Relaxed structures from a DFT study of the reaction Al-N-H* + SiH2Cl2 → Al-N-SiH2Cl* + HCl (next cycle's ligand exchange; following N-H* + AlMe3 → N-AlMe2* + CH4 and then N-AlMe2* + NH3 → N-AlMe(NH2)* + CH4 and then N-AlMe(NH2)* + NH3 → N-Al(NH2)2* + CH4; the grafted Al is bonded to one N and two NH2 of the surface) on β-Si3N4(0001) with 6.0 NH2 and 6.0 NH per nm²

They can include metastable forms, forms that only their symmetry keeps from distorting, and reference structures, such as a clean host or a free molecule. Many lattices were held, and may come from another functional. Learned potentials proposed many of the starting structures, and made any amorphous part.

A slab (1 Al, 2 Cl, 50 H, 71 N and 46 Si atoms), relaxed in r2SCAN+rVV10 with the first 60 atoms held:
170
Lattice="13.1581 0 0 -6.5791 11.3953 0 0 0 25" pbc="T T F"
H 10.907 0.976 6
H 6.859 1.361 6
H 1.971 1.461 6
H 4.328 4.775 6
H 0.28 5.159 6
H 8.55 5.26 6
H -2.251 8.573 6
H 6.859 8.958 6
H 1.971 9.058 6
H 4.546 1.866 6.36
H -0.657 2.727 6.36
H 9.268 3.005 6.359
H -2.033 5.664 6.36
H 5.922 6.525 6.36
H 2.69 6.803 6.359
H 4.546 9.463 6.36
H -0.657 10.323 6.36
H -3.89 10.602 6.359
N 8.772 0 7.197
Si 10.487 0.212 7.197
Si 7.731 1.378 7.197
Si 1.52 2.207 7.197
N -0.203 2.392 7.197
N 4.609 2.426 7.197
N 8.752 2.779 7.197
N 2.193 3.798 7.197
Si 3.908 4.011 7.197
Si 1.152 5.177 7.197
Si 8.099 6.006 7.197
N -1.97 6.225 7.197
N 6.376 6.19 7.197
N 2.173 6.577 7.197
N -4.386 7.597 7.197
Si -2.672 7.809 7.197
Si 7.731 8.975 7.197
Si 1.52 9.804 7.197
N -0.203 9.989 7.197
N 4.609 10.023 7.197
N -4.406 10.375 7.197
N 4.386 0 8.649
N 10.985 1.02 8.649
N 1.97 1.372 8.649
N 6.782 1.406 8.649
Si 5.059 1.591 8.649
Si -1.152 2.42 8.649
Si 9.251 3.586 8.649
N -2.193 3.798 8.649
N 4.406 4.818 8.649
N 0.203 5.205 8.649
N 8.549 5.171 8.649
Si -1.52 5.39 8.649
Si 5.427 6.218 8.649
Si 2.672 7.384 8.649
N 4.386 7.597 8.649
N -2.173 8.617 8.649
N 1.97 8.969 8.649
N 6.782 9.003 8.649
Si 5.059 9.188 8.649
Si -1.152 10.017 8.649
Si -3.908 11.183 8.649
N 8.772 0.001 10.121
Si 10.492 0.205 10.095
Si 7.737 1.388 10.1
Si 1.509 2.208 10.101
N -0.216 2.4 10.089
N 4.615 2.404 10.093
N 8.755 2.797 10.099
N 2.192 3.798 10.116
Si 3.913 3.995 10.107
Si 1.159 5.186 10.101
Si 8.09 6.016 10.099
N -1.961 6.215 10.095
N 6.363 6.193 10.097
N 2.183 6.589 10.094
N -4.385 7.606 10.127
Si -2.664 7.8 10.105
Si 7.733 8.989 10.099
Si 1.508 9.808 10.092
N -0.218 9.977 10.1
N 4.611 10.013 10.097
N -4.404 10.389 10.1
N 10.982 1.025 11.533
N 1.961 1.375 11.549
N 6.794 1.389 11.548
Si 5.072 1.554 11.543
Si 9.248 3.623 11.547
Si 2.678 7.397 11.547
N 1.981 8.981 11.541
N 6.775 9.001 11.544
Si -1.157 2.419 11.55
N 4.409 4.792 11.562
N 0.224 5.24 11.559
N 8.556 5.207 11.554
Si -1.497 5.4 11.562
Si 5.41 6.197 11.551
N -2.17 8.591 11.567
Si 5.053 9.212 11.579
Si -1.151 9.985 11.573
Si -3.926 11.191 11.571
N -2.189 3.811 11.653
N 4.389 7.6 11.654
N -2.197 11.362 11.661
N -0.134 2.441 12.921
N 4.573 2.4 12.92
N 8.688 2.778 12.92
N 6.42 6.201 12.927
N -2.016 6.265 12.946
Si 10.504 0.231 13
Si 7.712 1.383 13.019
Si 1.563 2.221 13.015
Si 3.93 3.969 13.036
Si 1.168 5.163 13.016
Si 8.105 6.009 13.024
N 2.194 6.539 12.951
Si -2.692 7.834 13.036
Si 7.69 8.946 12.994
Si 1.594 9.849 12.977
N -0.114 9.986 12.955
N 4.565 10.049 12.981
N -4.479 10.333 12.957
N 2.215 3.813 13.12
N 8.79 0.043 13.157
N 8.754 7.602 13.187
H 4.146 1.775 13.607
H -0.45 3.142 13.594
H 2.951 6.545 13.639
H -0.459 10.669 13.632
H 9.193 3.069 13.746
H -2.35 5.622 13.66
H -3.766 10.354 13.686
H 5.892 6.422 13.765
N 11.036 1.05 14.435
N 6.751 1.294 14.443
N 2.153 1.438 14.424
H 11.994 1.384 14.366
N 0.174 5.078 14.424
H 1.944 8.035 14.394
N -2.27 8.739 14.433
N 2.245 9.011 14.404
N 4.488 4.527 14.548
N 8.603 5.193 14.472
N 6.628 8.959 14.454
H 6.002 1.952 14.603
H -0.451 5.849 14.613
H -1.302 8.95 14.621
Al 4.532 9.056 14.552
H 5.49 4.419 14.659
H 1.72 0.59 14.765
H 10.461 1.807 14.781
H 8.073 4.385 14.769
H 4.246 5.464 14.875
H 6.869 9.815 14.987
H 6.971 8.221 15.069
H 2.305 2.067 15.204
H 1.847 9.427 15.245
H 7.211 1.017 15.299
H 0.659 4.785 15.264
H 8.775 5.804 15.26
N 4.37 7.359 15.254
H -2.795 8.571 15.28
H 4.621 11.192 15.744
H 5.168 7.074 15.817
H 3.598 7.309 15.916
N 4.421 10.24 16.125
H 3.436 10.245 16.386
Cl -6.013 11.039 16.796
H 6.152 8.598 17.562
Si 5.3 9.796 17.63
Cl 3.519 8.665 18.357
H 5.294 10.719 18.77

A slab (1 Al, 2 Cl, 50 H, 71 N and 46 Si atoms), relaxed in r2SCAN+rVV10 with the first 60 atoms held:
170
Lattice="13.1581 0 0 -6.5791 11.3953 0 0 0 25" pbc="T T F"
H 10.907 0.976 6
H 6.859 1.361 6
H 1.971 1.461 6
H 4.328 4.775 6
H 0.28 5.159 6
H 8.55 5.26 6
H -2.251 8.573 6
H 6.859 8.958 6
H 1.971 9.058 6
H 4.546 1.866 6.36
H -0.657 2.727 6.36
H 9.268 3.005 6.359
H -2.033 5.664 6.36
H 5.922 6.525 6.36
H 2.69 6.803 6.359
H 4.546 9.463 6.36
H -0.657 10.323 6.36
H -3.89 10.602 6.359
N 8.772 0 7.197
Si 10.487 0.212 7.197
Si 7.731 1.378 7.197
Si 1.52 2.207 7.197
N -0.203 2.392 7.197
N 4.609 2.426 7.197
N 8.752 2.779 7.197
N 2.193 3.798 7.197
Si 3.908 4.011 7.197
Si 1.152 5.177 7.197
Si 8.099 6.006 7.197
N -1.97 6.225 7.197
N 6.376 6.19 7.197
N 2.173 6.577 7.197
N -4.386 7.597 7.197
Si -2.672 7.809 7.197
Si 7.731 8.975 7.197
Si 1.52 9.804 7.197
N -0.203 9.989 7.197
N 4.609 10.023 7.197
N -4.406 10.375 7.197
N 4.386 0 8.649
N 10.985 1.02 8.649
N 1.97 1.372 8.649
N 6.782 1.406 8.649
Si 5.059 1.591 8.649
Si -1.152 2.42 8.649
Si 9.251 3.586 8.649
N -2.193 3.798 8.649
N 4.406 4.818 8.649
N 0.203 5.205 8.649
N 8.549 5.171 8.649
Si -1.52 5.39 8.649
Si 5.427 6.218 8.649
Si 2.672 7.384 8.649
N 4.386 7.597 8.649
N -2.173 8.617 8.649
N 1.97 8.969 8.649
N 6.782 9.003 8.649
Si 5.059 9.188 8.649
Si -1.152 10.017 8.649
Si -3.908 11.183 8.649
N 8.773 0.001 10.127
Si 10.49 0.201 10.084
Si 7.735 1.39 10.102
Si 1.515 2.208 10.103
N -0.212 2.398 10.087
N 4.616 2.406 10.094
N 8.763 2.792 10.104
N 2.193 3.798 10.111
Si 3.913 3.995 10.104
Si 1.162 5.187 10.099
Si 8.09 6.013 10.102
N -1.962 6.218 10.09
N 6.363 6.185 10.097
N 2.179 6.593 10.096
N -4.387 7.601 10.118
Si -2.667 7.803 10.107
Si 7.732 8.984 10.099
Si 1.502 9.806 10.097
N -0.221 9.982 10.101
N 4.61 10.012 10.099
N -4.409 10.39 10.103
N 10.985 1.028 11.528
Si 5.07 1.558 11.546
Si -1.157 2.433 11.534
Si 5.409 6.192 11.55
Si 2.675 7.403 11.55
N 6.773 8.987 11.54
N 1.948 1.38 11.559
N 6.794 1.392 11.552
Si 9.254 3.621 11.552
N -2.183 3.817 11.636
N 4.4 4.793 11.559
N 0.225 5.234 11.555
N 8.552 5.198 11.56
Si -1.496 5.408 11.553
N 4.387 7.593 11.641
N -2.177 8.593 11.566
N 1.973 8.986 11.551
Si 5.057 9.195 11.576
Si -1.167 9.987 11.57
Si -3.934 11.192 11.578
N -2.206 11.371 11.657
Si 10.472 0.177 12.928
N -0.163 2.443 12.943
N 4.568 2.409 12.922
N 8.739 2.757 12.936
N 6.415 6.181 12.93
N -2.009 6.269 12.931
N -0.135 10.002 12.945
Si 7.714 1.395 13.025
Si 1.554 2.217 13.032
Si 3.911 3.976 13.029
Si 1.167 5.178 13.012
Si 8.107 6.025 13.021
N 2.188 6.551 12.954
Si 7.69 8.946 12.995
Si 1.562 9.834 12.997
N 4.567 10.033 12.982
N -4.51 10.35 12.956
N 2.195 3.815 13.105
N 8.758 7.609 13.139
Si -2.686 7.838 13.058
N 8.783 0.037 13.169
H -0.42 3.239 13.541
H 4.132 1.783 13.601
H -0.5 10.649 13.645
H -2.247 5.641 13.691
H 2.925 6.595 13.66
H 8.929 3.291 13.779
H 5.886 6.422 13.762
H -3.952 10.5 13.795
H 12.042 1.5 14.053
N 11.129 1.08 14.364
N 6.758 1.333 14.444
N 0.171 5.082 14.422
N 2.174 9.03 14.435
N 2.124 1.489 14.458
N 4.449 4.546 14.546
N 8.579 5.221 14.492
H 1.857 8.063 14.475
N -2.236 8.564 14.52
N 6.65 8.906 14.464
H 5.976 1.953 14.586
H -0.419 5.873 14.647
Al 4.643 9.12 14.619
H 10.527 1.844 14.659
H 5.445 4.411 14.677
H -1.298 8.895 14.672
H 1.877 0.599 14.887
H 7.908 4.599 14.927
H 4.229 5.496 14.851
H 6.924 8.049 14.947
H 7.122 9.607 15.099
H 11.275 0.379 15.163
H 2.413 2.139 15.178
H 0.661 4.755 15.247
H 8.951 5.85 15.196
H -2.911 8.992 15.153
H 7.169 1.007 15.306
N 4.357 7.398 15.255
H 1.831 9.497 15.272
H 3.532 7.355 15.849
H 5.107 7.086 15.871
N 4.519 10.348 16.045
H 3.55 10.611 16.222
Cl -4.546 10.273 16.337
H 6.15 8.828 17.466
Si 5.2 9.949 17.576
H 5.778 11.096 18.302
Cl 3.632 9.275 18.777

A slab (1 Al, 2 Cl, 50 H, 71 N and 46 Si atoms), relaxed in r2SCAN+rVV10 with the first 60 atoms held:
170
Lattice="13.1581 0 0 -6.5791 11.3953 0 0 0 25" pbc="T T F"
H 10.907 0.976 6
H 6.859 1.361 6
H 1.971 1.461 6
H 4.328 4.775 6
H 0.28 5.159 6
H 8.55 5.26 6
H -2.251 8.573 6
H 6.859 8.958 6
H 1.971 9.058 6
H 4.546 1.866 6.36
H -0.657 2.727 6.36
H 9.268 3.005 6.359
H -2.033 5.664 6.36
H 5.922 6.525 6.36
H 2.69 6.803 6.359
H 4.546 9.463 6.36
H -0.657 10.323 6.36
H -3.89 10.602 6.359
N 8.772 0 7.197
Si 10.487 0.212 7.197
Si 7.731 1.378 7.197
Si 1.52 2.207 7.197
N -0.203 2.392 7.197
N 4.609 2.426 7.197
N 8.752 2.779 7.197
N 2.193 3.798 7.197
Si 3.908 4.011 7.197
Si 1.152 5.177 7.197
Si 8.099 6.006 7.197
N -1.97 6.225 7.197
N 6.376 6.19 7.197
N 2.173 6.577 7.197
N -4.386 7.597 7.197
Si -2.672 7.809 7.197
Si 7.731 8.975 7.197
Si 1.52 9.804 7.197
N -0.203 9.989 7.197
N 4.609 10.023 7.197
N -4.406 10.375 7.197
N 4.386 0 8.649
N 10.985 1.02 8.649
N 1.97 1.372 8.649
N 6.782 1.406 8.649
Si 5.059 1.591 8.649
Si -1.152 2.42 8.649
Si 9.251 3.586 8.649
N -2.193 3.798 8.649
N 4.406 4.818 8.649
N 0.203 5.205 8.649
N 8.549 5.171 8.649
Si -1.52 5.39 8.649
Si 5.427 6.218 8.649
Si 2.672 7.384 8.649
N 4.386 7.597 8.649
N -2.173 8.617 8.649
N 1.97 8.969 8.649
N 6.782 9.003 8.649
Si 5.059 9.188 8.649
Si -1.152 10.017 8.649
Si -3.908 11.183 8.649
N 8.774 0.002 10.115
Si 10.494 0.205 10.095
Si 7.74 1.39 10.097
Si 1.508 2.204 10.104
N -0.216 2.401 10.091
N 4.61 2.404 10.092
N 8.756 2.798 10.095
N 2.191 3.795 10.125
Si 3.912 3.996 10.108
Si 1.159 5.184 10.102
Si 8.086 6.013 10.1
N -1.96 6.214 10.097
N 6.36 6.194 10.099
N 2.184 6.586 10.094
N -4.386 7.604 10.133
Si -2.663 7.799 10.106
Si 7.734 8.988 10.096
Si 1.51 9.809 10.091
N -0.217 9.975 10.101
N 4.614 10.013 10.098
N -4.401 10.388 10.097
N 10.989 1.024 11.534
N 6.792 1.401 11.539
Si 5.074 1.555 11.539
Si 9.243 3.618 11.547
Si 2.677 7.395 11.547
N 1.98 8.977 11.536
N 6.778 9.006 11.544
N 1.951 1.365 11.556
Si -1.159 2.419 11.552
N 4.404 4.794 11.565
N 0.222 5.237 11.562
N 8.544 5.198 11.555
Si -1.5 5.395 11.563
Si 5.409 6.199 11.557
N -2.167 8.587 11.571
Si 5.054 9.215 11.583
Si -1.143 9.98 11.577
Si -3.915 11.188 11.566
N -2.193 3.808 11.655
N 4.388 7.603 11.66
N -2.188 11.36 11.658
N -0.148 2.434 12.935
N 4.565 2.4 12.91
N 8.7 2.765 12.923
N 6.42 6.217 12.931
Si 10.49 0.237 12.996
Si 7.704 1.378 13.013
Si 1.553 2.217 13.019
Si 3.927 3.968 13.039
Si 1.165 5.165 13.019
Si 8.102 5.995 13.03
N -2.02 6.251 12.952
N 2.187 6.542 12.953
Si -2.688 7.82 13.037
Si 7.708 8.933 12.981
Si 1.597 9.844 12.973
N -0.113 9.97 12.965
N 4.568 10.06 12.982
N -4.437 10.311 12.953
N 8.783 0.037 13.12
N 2.207 3.808 13.139
N 8.756 7.59 13.202
H 4.178 1.775 13.615
H -0.444 3.172 13.581
H -2.414 5.608 13.638
H 2.941 6.552 13.641
H -3.665 10.235 13.62
H -0.435 10.678 13.632
H 9.399 2.833 13.654
H 5.902 6.468 13.769
N 10.915 1.096 14.44
N 6.74 1.257 14.422
N 2.128 1.417 14.424
N 0.167 5.079 14.425
N -2.271 8.742 14.432
N 2.288 9.058 14.419
N 6.64 9.051 14.433
H 11.771 1.634 14.457
N 4.507 4.52 14.545
N 8.638 5.175 14.451
H 1.924 8.111 14.522
Al 4.417 9.056 14.541
H 1.896 0.46 14.628
H 6.031 1.944 14.63
H 5.508 4.377 14.638
H -0.491 5.829 14.589
H -1.301 8.979 14.583
H 8.256 4.262 14.652
H 6.728 10.036 14.689
H 4.318 5.475 14.85
H 10.181 1.497 15.007
H 2.285 1.978 15.25
N 4.396 7.354 15.236
H 7.063 8.528 15.201
H 1.969 9.611 15.231
H 7.198 0.902 15.257
H 0.658 4.824 15.274
H 8.678 5.743 15.288
H -2.721 8.464 15.294
H 3.579 7.19 15.821
H 4.364 11.169 15.791
H 5.171 7.172 15.87
N 4.569 10.217 16.144
H 5.555 10.206 16.398
Cl 1.885 11.086 16.927
H 2.817 8.609 17.61
Si 3.722 9.765 17.669
Cl 5.484 8.553 18.302
H 3.819 10.679 18.811

A slab (1 Al, 2 Cl, 50 H, 71 N and 46 Si atoms), relaxed in r2SCAN+rVV10 with the first 60 atoms held:
170
Lattice="13.1581 0 0 -6.5791 11.3953 0 0 0 25" pbc="T T F"
H 10.907 0.976 6
H 6.859 1.361 6
H 1.971 1.461 6
H 4.328 4.775 6
H 0.28 5.159 6
H 8.55 5.26 6
H -2.251 8.573 6
H 6.859 8.958 6
H 1.971 9.058 6
H 4.546 1.866 6.36
H -0.657 2.727 6.36
H 9.268 3.005 6.359
H -2.033 5.664 6.36
H 5.922 6.525 6.36
H 2.69 6.803 6.359
H 4.546 9.463 6.36
H -0.657 10.323 6.36
H -3.89 10.602 6.359
N 8.772 0 7.197
Si 10.487 0.212 7.197
Si 7.731 1.378 7.197
Si 1.52 2.207 7.197
N -0.203 2.392 7.197
N 4.609 2.426 7.197
N 8.752 2.779 7.197
N 2.193 3.798 7.197
Si 3.908 4.011 7.197
Si 1.152 5.177 7.197
Si 8.099 6.006 7.197
N -1.97 6.225 7.197
N 6.376 6.19 7.197
N 2.173 6.577 7.197
N -4.386 7.597 7.197
Si -2.672 7.809 7.197
Si 7.731 8.975 7.197
Si 1.52 9.804 7.197
N -0.203 9.989 7.197
N 4.609 10.023 7.197
N -4.406 10.375 7.197
N 4.386 0 8.649
N 10.985 1.02 8.649
N 1.97 1.372 8.649
N 6.782 1.406 8.649
Si 5.059 1.591 8.649
Si -1.152 2.42 8.649
Si 9.251 3.586 8.649
N -2.193 3.798 8.649
N 4.406 4.818 8.649
N 0.203 5.205 8.649
N 8.549 5.171 8.649
Si -1.52 5.39 8.649
Si 5.427 6.218 8.649
Si 2.672 7.384 8.649
N 4.386 7.597 8.649
N -2.173 8.617 8.649
N 1.97 8.969 8.649
N 6.782 9.003 8.649
Si 5.059 9.188 8.649
Si -1.152 10.017 8.649
Si -3.908 11.183 8.649
N 8.773 0.002 10.126
Si 10.494 0.205 10.096
Si 7.739 1.391 10.099
Si 1.509 2.207 10.103
N -0.216 2.4 10.09
N 4.613 2.403 10.094
N 8.756 2.798 10.096
N 2.192 3.798 10.119
Si 3.913 3.995 10.107
Si 1.159 5.185 10.101
Si 8.088 6.014 10.098
N -1.96 6.214 10.096
N 6.362 6.193 10.097
N 2.183 6.589 10.094
N -4.385 7.603 10.129
Si -2.663 7.799 10.105
Si 7.734 8.987 10.097
Si 1.509 9.808 10.093
N -0.217 9.977 10.101
N 4.61 10.012 10.096
N -4.403 10.388 10.1
N 10.989 1.021 11.536
N 6.793 1.401 11.549
Si 5.069 1.553 11.543
Si 9.247 3.621 11.545
Si 2.678 7.396 11.546
N 1.981 8.98 11.543
N 6.775 8.999 11.54
N 1.957 1.373 11.553
Si -1.157 2.42 11.551
N 4.409 4.79 11.563
N 0.223 5.24 11.56
N 8.547 5.198 11.552
Si -1.499 5.4 11.564
Si 5.411 6.197 11.553
N -2.168 8.589 11.568
Si 5.054 9.211 11.575
Si -1.15 9.982 11.574
Si -3.927 11.189 11.572
N -2.191 3.81 11.655
N 4.389 7.6 11.655
N -2.196 11.36 11.662
N -0.14 2.445 12.927
N 4.567 2.397 12.92
N 8.711 2.765 12.925
N 6.422 6.204 12.927
N -2.017 6.262 12.949
Si 10.505 0.23 13.001
Si 7.713 1.379 13.015
Si 1.558 2.217 13.021
Si 3.927 3.967 13.036
Si 1.169 5.163 13.015
Si 8.109 6.003 13.025
N 2.196 6.537 12.951
Si -2.693 7.83 13.037
Si 7.692 8.94 12.988
Si 1.594 9.844 12.982
N -0.114 9.984 12.957
N 4.566 10.049 12.976
N -4.478 10.329 12.957
N 2.212 3.81 13.125
N 8.791 0.038 13.169
N 8.754 7.598 13.186
H 4.142 1.772 13.607
H 9.422 2.828 13.644
H -0.434 3.184 13.572
H -2.393 5.621 13.646
H 2.954 6.543 13.637
H -0.456 10.674 13.63
H -3.76 10.34 13.683
H 5.893 6.406 13.768
N 10.994 1.097 14.418
N 6.738 1.279 14.429
N 2.139 1.433 14.433
H 11.874 1.598 14.379
N 0.172 5.077 14.421
H 1.955 8.032 14.402
N -2.276 8.741 14.432
N 6.63 8.948 14.446
N 2.255 9.008 14.407
N 4.491 4.525 14.547
N 8.636 5.188 14.453
Al 4.537 9.047 14.538
H 5.998 1.949 14.586
H -0.477 5.833 14.592
H -1.308 8.958 14.617
H 8.253 4.275 14.657
H 5.493 4.412 14.658
H 1.711 0.581 14.767
H 4.251 5.464 14.869
H 10.31 1.571 14.989
H 6.882 9.793 14.989
H 6.97 8.201 15.052
H 2.291 2.061 15.213
H 7.197 1.01 15.288
H 0.659 4.809 15.268
H 8.703 5.758 15.286
N 4.372 7.356 15.251
H -2.796 8.563 15.28
H 1.87 9.422 15.255
H 4.779 11.171 15.726
H 5.172 7.062 15.806
H 3.603 7.31 15.919
N 4.48 10.252 16.099
H 3.493 10.355 16.331
Cl -5.943 10.9 16.878
H 6.066 8.512 17.601
Si 5.282 9.756 17.634
Cl 3.403 8.724 18.275
H 5.258 10.683 18.769

A slab (1 Al, 2 Cl, 50 H, 71 N and 46 Si atoms), relaxed in r2SCAN+rVV10 with the first 60 atoms held:
170
Lattice="13.1581 0 0 -6.5791 11.3953 0 0 0 25" pbc="T T F"
H 10.907 0.976 6
H 6.859 1.361 6
H 1.971 1.461 6
H 4.328 4.775 6
H 0.28 5.159 6
H 8.55 5.26 6
H -2.251 8.573 6
H 6.859 8.958 6
H 1.971 9.058 6
H 4.546 1.866 6.36
H -0.657 2.727 6.36
H 9.268 3.005 6.359
H -2.033 5.664 6.36
H 5.922 6.525 6.36
H 2.69 6.803 6.359
H 4.546 9.463 6.36
H -0.657 10.323 6.36
H -3.89 10.602 6.359
N 8.772 0 7.197
Si 10.487 0.212 7.197
Si 7.731 1.378 7.197
Si 1.52 2.207 7.197
N -0.203 2.392 7.197
N 4.609 2.426 7.197
N 8.752 2.779 7.197
N 2.193 3.798 7.197
Si 3.908 4.011 7.197
Si 1.152 5.177 7.197
Si 8.099 6.006 7.197
N -1.97 6.225 7.197
N 6.376 6.19 7.197
N 2.173 6.577 7.197
N -4.386 7.597 7.197
Si -2.672 7.809 7.197
Si 7.731 8.975 7.197
Si 1.52 9.804 7.197
N -0.203 9.989 7.197
N 4.609 10.023 7.197
N -4.406 10.375 7.197
N 4.386 0 8.649
N 10.985 1.02 8.649
N 1.97 1.372 8.649
N 6.782 1.406 8.649
Si 5.059 1.591 8.649
Si -1.152 2.42 8.649
Si 9.251 3.586 8.649
N -2.193 3.798 8.649
N 4.406 4.818 8.649
N 0.203 5.205 8.649
N 8.549 5.171 8.649
Si -1.52 5.39 8.649
Si 5.427 6.218 8.649
Si 2.672 7.384 8.649
N 4.386 7.597 8.649
N -2.173 8.617 8.649
N 1.97 8.969 8.649
N 6.782 9.003 8.649
Si 5.059 9.188 8.649
Si -1.152 10.017 8.649
Si -3.908 11.183 8.649
Si 10.492 0.203 10.094
Si 7.742 1.389 10.097
Si 1.505 2.204 10.102
N -0.218 2.401 10.092
N 4.613 2.407 10.092
N 8.753 2.799 10.095
N 2.191 3.795 10.13
Si 3.913 3.997 10.104
Si 1.156 5.185 10.102
Si 8.082 6.012 10.104
N -1.966 6.214 10.094
N 6.356 6.192 10.103
N 2.185 6.583 10.092
N -4.388 7.602 10.135
Si -2.666 7.8 10.106
Si 7.733 8.988 10.101
Si 1.511 9.805 10.093
N -0.215 9.969 10.1
N 4.616 10.013 10.097
N -4.395 10.384 10.092
N 2.194 11.394 10.115
N 10.977 1.027 11.53
N 6.798 1.402 11.541
Si 5.083 1.557 11.537
Si -1.171 2.42 11.547
Si 2.68 7.39 11.546
N 1.981 8.968 11.536
Si -3.893 11.188 11.55
N 1.951 1.357 11.551
Si 9.232 3.619 11.551
N 4.401 4.797 11.567
N 0.208 5.23 11.556
N 8.528 5.197 11.564
Si -1.514 5.395 11.56
Si 5.415 6.205 11.573
N -2.167 8.585 11.572
N 6.785 9.02 11.557
Si 5.058 9.219 11.585
Si -1.134 9.972 11.58
N -2.171 11.362 11.648
N 10.955 3.808 11.652
N 4.39 7.606 11.664
N -0.165 2.424 12.933
N 4.555 2.407 12.903
N 8.7 2.759 12.925
N -2.037 6.247 12.949
N 2.187 6.518 12.94
N -4.385 10.317 12.937
Si 10.486 0.24 12.994
Si 7.707 1.369 13.016
Si 1.532 2.195 13.01
Si 3.892 3.965 13.005
Si 1.146 5.155 13.011
Si 8.079 6.004 13.04
N 6.393 6.204 12.966
Si -2.7 7.818 13.037
Si 7.724 8.972 12.996
Si 1.61 9.825 12.983
N -0.103 9.954 12.969
N 4.575 10.073 12.973
N 8.781 0.026 13.128
N 2.18 3.784 13.146
N 8.74 7.6 13.205
H 4.188 1.781 13.618
H -0.452 3.169 13.575
H -2.451 5.605 13.626
H 2.974 6.403 13.578
H -3.604 10.222 13.591
H -0.432 10.653 13.642
H 9.393 2.84 13.66
H 5.913 6.647 13.779
N 10.902 1.099 14.442
N 6.734 1.259 14.42
N 2.107 1.383 14.418
N 0.143 5.078 14.415
N -2.274 8.735 14.434
N 2.334 9.021 14.405
H 1.928 0.397 14.528
H 11.753 1.643 14.462
N 4.31 4.706 14.493
N 8.648 5.182 14.453
H -0.525 5.826 14.547
H 2.015 8.056 14.489
Al 4.467 9.084 14.542
N 6.711 9.212 14.455
H 6.068 1.987 14.629
H 8.244 4.275 14.648
H -1.301 8.949 14.6
H 5.278 4.915 14.694
H 6.85 10.196 14.683
H 10.16 1.505 14.995
H 4.091 6.657 15.198
N 4.763 7.41 15.163
H 7.081 8.669 15.234
H 2.003 9.534 15.238
H 7.181 0.887 15.254
H 2.031 1.887 15.291
H 3.859 4.281 15.294
H 0.641 4.882 15.274
H 8.645 5.754 15.288
H -2.743 8.467 15.289
H 4.317 11.17 15.819
H 5.245 7.405 16.06
N 4.554 10.224 16.161
H 5.541 10.247 16.412
Cl 1.827 10.98 16.93
H 2.87 8.519 17.581
Si 3.713 9.717 17.67
Cl 5.535 8.592 18.317
H 3.759 10.621 18.823
